Calculated properties

We ran HSE06 hybrid DFT on the (0001) surface of Ba3P6O6N8 in P-3 (ending in half a plane of Ba over Ba and 3 O, from the bulk band edges) and found that its ionization energy is 3.8 eV.

When the (110) surface of Ag2FeSnS4 in I-42m (ending in FeSnS2 over Ag2S2, from the bulk band edges) is calculated with HSE06 hybrid DFT, the ionization energy is 7.1 eV.